First-principles data

the dissociation of adsorbed SiFCH3 into adsorbed CH3 and SiF on the Si-terminated C54 TiSi2(111) surface was studied in RPBE//rev-vdW-DF2 (remark: the surface itself rearranges), where its activation barrier relative to the adsorbed reactant equals 1.38 eV.
The etch step (*N)2(*NH)SiF + H2S(g) → (*N)2SiF(SH)···*NH2 (H2S adding across the Si-N back bond (to *NH)) on β-Si3N4(0001) with 6.0 NH2 and 6.0 NH per nm² (1.50 nm² cell) was studied in RPBE//r2SCAN+rVV10 (remark: r2SCAN+rVV10 missed its lab check on barriers), where its E(TS) − E(adsorbed reactants) equals 1.64 eV, its transition-state energy minus the sum of the isolated reactant energies equals 1.65 eV, its activation barrier in the backward direction from an intermediate equals 0.67 eV and its overall reaction barrier, taken as the greatest climb from any state to one after it equals 1.67 eV.
the second transition state in the aqueous oxidation of the Ga-As bond of GaCl2(H2O)-AsH2 (a cluster model of GaAs) by H2O2 (3 further explicit waters, etchant at 1 mol/L, multistep oxidation; at this point: Ga-As breaks) was studied in ωB97M-V/SMD//B3LYP-D4, where its Wiberg bond index of the Ga–As bond to the leaving group equals 0.23, its IAO net charge q(Ga) of the central atom equals 0.98 e and its leaving-arsenic IAO charge equals 0.66 e.
Within r2SCAN, cleavage along the (110) plane of Al3Nb in I4/mmm, tetragonal (D022 structure, cut between atomic planes 1.35 Å apart, with Al outermost on one side and Nb and Al on the other) is found to have a bonds cut per unit area of the cleavage plane of 51.7 per nm² and an elastic stiffness C′_33 (x′_3 along the plane normal) of 333 GPa.
Within HISS, interstitial H2 in a-InGaZnO with In:Ga:Zn = 2:3:1 (remark: a learned potential made the glass; not checked against measurements) is found to have a σ of the lowest single-step Ea over void-adjacent sites (H2 → M–H + O–H, q = 0) of 0.30 eV and a std. dev. among sites neighboring voids of the lowest single-hop Ea for H2 migration (charge 0) of 0.51 eV.
Within transition-state theory on r2SCAN+rVV10, the reaction O-H* + Ru(tmm)(CO)3 → O-Ru(CO)3(tmm·H)* (Ru(tmm)(CO)3 = tricarbonyl(trimethylenemethane)ruthenium) at a full inhibitor layer of (dimethylamino)trimethylsilane (bound by SiMe3(NMe2) + H* → SiC3H9* + C2H7N; 2.7 per nm²) on a-MoO3 with 4.1 OH/nm² (Mo native oxide model) (at a gas pressure of 10 Pa, in a 1.46 nm² simulation cell) (remark: not checked against measurements; a higher saddle may lie on the way; a surface atom is drawn up, over an unknown barrier; an unconfirmed saddle; one patch of a glass that a learned potential made; the product can fall back, so it assumes a further step that takes 1 s; with estimated vibrations) is found to have a log10 of the net rate per site in s⁻¹ at 150 °C, ignoring competing reactions of -13.3, a log10 of the net rate per site in s⁻¹ at 250 °C, ignoring competing reactions of -13.2 and a log10 of the net rate per site in s⁻¹ at 350 °C, ignoring competing reactions of -13.3.
the gas-phase reaction Al(CH3)3 + SiH3OSiOSiH3 → Al(Si(CH3)(OSiH3)2)(CH3)2 (second reactant: a molecular model of a twofold Si, which is a silylene; surface modeled: silica) was studied in PBE0-D3(BJ)//ωB97X-D3(BJ) (remark: not checked against measurements; the new group bends back onto the metal, which a surface may not allow), where its ΔrH(298 K) equals -153.2 kJ/mol.
Within optB88-vdW//rev-vdW-DF2, the reaction MoCl4* + Zn* → MoCl3* + ZnCl* on Mo(110) precovered with 14.3 Zn per nm² (1.12 nm² cell) (remark: the same calculation in rev-vdW-DF2 missed its lab check on clean surfaces' barriers; the clean surface's value is doubtful) is found to have a transition-state destabilisation relative to the clean surface, both energies referenced to the gas (positive = less stable) of 3.96 eV.
the gas-phase reaction Mo(OEt)5 → Mo(OEt)4 + OEt was studied in a collision-limit estimate on ωB97M-V//PBE0-D3(BJ) (remark: not checked against measurements), where its log10 of the upper-bound first-order rate constant (s⁻¹) in the high-pressure limit at 200 °C equals -11.1, its log10 of the upper-bound first-order rate constant (s⁻¹) in the high-pressure limit at 300 °C equals -5.5 and its log10 of the upper-bound first-order rate constant (s⁻¹) in the high-pressure limit at 400 °C equals -1.5.
Pd/Si-terminated Fe2P-type Pd2Si(0001) under a thin melt-quenched SiO2 layer (layer of 39 atoms per nm², mean of 2 samples, cut with its top layer 1.75 Å above the next (Pd/Si) layer, termination variant 1, 145 Å² surface cell) was studied in PBEsol + Boltzmann transport (remark: the same calculation in r2SCAN missed its lab check on pure metals; a learned potential made the layer), where its diffuse scattering fraction 1 - p (0 for specular scattering) equals 0.673 and its slope of film resistivity versus inverse thickness per surface, thick-film limit equals 34.83 μΩ cm nm.
Within HSE06+D3(BJ)//r2SCAN+rVV10, a lone tantalum adatom on monolayer MoS2 (adsorbed without reacting with the surface) (remark: the same calculation in r2SCAN+rVV10 missed its lab check; rests on an intact structure that is metastable against reacting with the surface) is found to have a −E_ads, relative to the free atom (positive for stable adsorption) of 3.05 eV.
Within r2SCAN+rVV10, the reaction La* + F* + Ga(NMe2)3(g) → La(NMe2)* + GaF(NMe2)2(g) at a top La atom (originally bonded to 9 F) on (0001) facet of LaF3 (surface area of 1.33 nm² per cell) (remark: not checked against measurements) is found to have an energy change on ligand uptake of 1.08 eV.